First-principles data

- Ruddlesden-Popper Ba$_2$SnO$_4$, Ba on the Sn site, growth conditions giving the lowest defect formation energy: r2SCAN with HSE06 band edges formation energy with the Fermi level at midgap 3.09 eV
- intermetallic Ti$_2$Ni$_9$Ir in #12, 193Ir Mössbauer spectrum: r²SCAN ΔE$_Q$(Ir) 1.71 mm/s, V$_{zz}$(Ir) 11.1 ×10²¹ V/m², quadrupole asymmetry parameter for iridium 0.15
- non-crystalline hafnium-silicon-oxygen (16.7 at.% Hf, 16.7 at.% Si and 66.7 at.% O), Au interstitial: HSE06 (remark: this method missed its lab check; a learned potential made the glass; only 3 of 6 sites gave a value; often inside a band) trap level σ over sites (vertical transition +2 → +3, energies from E$_v$) 0.19 eV
- tetragonal BaTiO3 in P4mm, Fe on Ba's site, in the growth that favours it most: r2SCAN with HSE06 band edges (remark: By its imaginary polar vibration the perfect crystal would distort at 0 K, and these numbers are for the undistorted form) formation energy with the Fermi level at midgap 0.72 eV
- intermetallic TaRuRhPt in #47: r²SCAN quadrupole asymmetry parameter for tantalum 0.63, highest NQR transition frequency for Ta 21.6 MHz, quadrupole asymmetry parameter for ruthenium 0.02
- intermetallic TiNb$_6$Pt in #38: r²SCAN V$_{zz}$(Pt) -6.08 ×10²¹ V/m², quadrupole asymmetry parameter for platinum 0.77
- ordered BaTe$_{0.5}$Se$_{2.5}$ in #8: r2SCAN + spin-orbit coupling (remark: The undoped crystal's own electrons and holes change the coefficient by 10 μV/K or more up to 10¹⁸ per cm³ at 600 K and up to 10¹⁹ at 900 K, and the second set's often at heavier doping and lower temperature too. Those values, of which some even have their sign reversed, hang on the gap, and on giving electrons and holes the same relaxation time. r2SCAN usually makes a gap too narrow. HSE06 gives these bands a gap of 0.99 eV) intrinsic thermopower along the third most conductive direction at 300 K -274 μV K⁻¹
- Lu$_5$Au$_2$Te$_2$ (lutetium gold telluride) in #64: r2SCAN+rVV10 V$_{zz}$(Au) 16.3 ×10²¹ V/m², quadrupole asymmetry parameter for gold 0.08, Au quadrupolar coupling magnitude 215 MHz, highest NQR transition frequency for Au 108 MHz
- IrSb$_3$(110) on top of RbCaF$_3$(110): r2SCAN+rVV10 with HSE06 band edges valence band offset ΔE$_v$ (positive if lower in RbCaF$_3$) 5.78 eV, conduction band offset ΔE$_c$ (positive if lower in RbCaF$_3$) -2.25 eV
- intermetallic TiMnRuRh in #216: r2SCAN + spin-orbit coupling orbital moment μ$_L$ of Mn with magnetisation parallel to [1 $\bar{1}$ 1] 0.017 μ_B, orbital moment μ$_L$ of Ru with magnetisation parallel to [1 $\bar{1}$ 1] 0.006 μ_B, orbital moment μ$_L$ of Rh with magnetisation parallel to [1 $\bar{1}$ 1] 0.017 μ_B, orbital moment μ$_L$ of Mn with magnetisation parallel to [110] 0.019 μ_B
- zinc-blende Ge$_{0.5}$Si$_{0.5}$, Pt-for-Ge substitution, growth conditions giving the lowest defect formation energy: r2SCAN with HSE06 band edges formation energy with the Fermi level at midgap 1.55 eV
- intermetallic TiPd$_2$Au$_2$ in #12: r²SCAN V$_{zz}$(Au) -6.77 ×10²¹ V/m², quadrupole asymmetry parameter for gold 0.26, Au quadrupolar coupling magnitude 89.5 MHz, highest NQR transition frequency for Au 45.3 MHz
- Mg2Ir2Si in P4/mbm: r²SCAN V$_{zz}$(Ir) -10.7 ×10²¹ V/m², quadrupole asymmetry parameter for iridium 0.11
- amorphous Zr67Ta15Si10Cu8: r²SCAN (remark: a learned potential made the glass) Young modulus 77.001 GPa
- BaLa2O2 in I4/mmm: r2SCAN+rVV10 V$_{zz}$(Ba) -5.53 ×10²¹ V/m², quadrupole asymmetry parameter for barium 0.00, Ba quadrupolar coupling magnitude 31.5 MHz, highest NQR transition frequency for Ba 15.8 MHz, V$_{zz}$(La) 5.73 ×10²¹ V/m², quadrupole asymmetry parameter for lanthanum 0.00
- non-crystalline Te$_{0.39}$Ge$_{0.38}$As$_{0.23}$: r2SCAN with HSE06's shift (remark: a learned potential made the glass; this method failed a lab check: Tauc gap, between like materials) computed Tauc band gap 0.358 eV